Simulation summary

H2O* on Ru(0001) bearing 3.1 pre-adsorbed N,N′-dimethylacetamidinate (Me-amd) ligands per nm², 1.59 nm² cell, Me-amd: N,N'-dimethylacetamidinate by optB88-vdW//rev-vdW-DF2 (remark: the same calculation in rev-vdW-DF2 missed its lab check on clean surfaces) → binding energy to the surface (negative if bound) -0.50 eV